DFT results

Calculations on the AlI₃ adsorbate on a NiAl(110) slab with Al/Ni termination and 3.7 preadsorbed C5H5 per nm² (supercell area of 1.64 nm²) with rev-vdW-DF2 (remark: an adsorbed state may be short-lived; it may split as it lands) yield a d_max(Al-I) within the adsorbate of 2.64 Å.